First-principles data

## ordered Sr₀.₂Ca₀.₈O (C2/m), -1.6% biaxial strain in the (001) plane
DFT (r2SCAN) results
V/N: 14.1 Å^3/atom